one Ca atom on free-standing monolayer 1H-WSe2 with one W vacancy (where it lands from below) was studied in r2SCAN+rVV10, where its Bader charge of Ca equals 1.46 e, its Hirshfeld moment of Ca equals 0.00 μB, its net spin moment equals 0 μB and its shortest Ca-Se distance equals 2.66 Å.